DFT results

r2SCAN+U with independent particles and G0W0's gap, at long wavelengths run on CoTiO3 (R-3), on the r2SCAN+U structure finished: index of refraction (n) = 2.44, Δn = 0.156
r2SCAN run on BaLa2ZnO5 (I4/mcm) (remark: of the electrons alone, at long wavelengths) finished: index of refraction (n) = 2.11, Δn = 0.0288
PBE+D3 run on Ag2Mo2O7 (silver dimolybdate) (P-1) (remark: of the electrons alone, at long wavelengths) finished: index of refraction (n) = 2.47, Δn = 0.304
RPBE run on rhombohedral boron carbide (R-3m) (remark: of the electrons alone, at long wavelengths) finished: index of refraction (n) = 2.88, Δn = 0.304 [experiment: refractive index 3.231 (trigonal, at 589 nm)]
RPBE run on orthorhombic gadolinium orthoferrite (remark: of the electrons alone, at long wavelengths) finished: index of refraction (n) = 3.16, Δn = 0.128
revPBE+D3 run on cubic potassium tantalate (remark: of the electrons alone, at long wavelengths) finished: index of refraction (n) = 2.31, Δn = 0.000 [experiment: refractive index 2.24 (cubic perovskite, single crystal, paraelectric phase)]
HSE06+D3 run on m-lanthanum niobate (remark: of the electrons alone, at long wavelengths) finished: index of refraction (n) = 2.06, Δn = 0.0958 [experiment: refractive index 2.087 (at 589 nm, least principal value)]
B3LYP run on BiSbTeSe2 (R3m) (remark: it relaxed far from the starting structure; of the electrons alone, at long wavelengths) finished: index of refraction (n) = 3.17, Δn = 2.05
PBE run on tremolite (Ca2Mg5Si8O22(OH)2) (remark: of the electrons alone, at long wavelengths) finished: index of refraction (n) = 1.66, Δn = 0.0376 [experiment: refractive index 1.622 (tremolite, at 589 nm, single value for birefringent mineral), size of the birefringence 0.0265 (tremolite, single crystal)]
LDA run on alpha-tin selenide (remark: of the electrons alone, at long wavelengths) finished: index of refraction (n) = 5.10, Δn = 0.772 [experiment: refractive index 3.8 (at 589 nm)]
r2SCAN run on rocksalt magnesium sulfide (remark: of the electrons alone, at long wavelengths) finished: index of refraction (n) = 2.19 [experiment: refractive index 2.271 (at 589 nm, 298 K)]
r2SCAN with independent particles and HSE06's gap, at long wavelengths run on chalcopyrite copper gallium sulfide, on the r2SCAN structure finished: index of refraction (n) = 2.58, Δn = 0.0160 [experiment: refractive index 2.67 (chalcopyrite), size of the birefringence 0.0057 (ne < no)]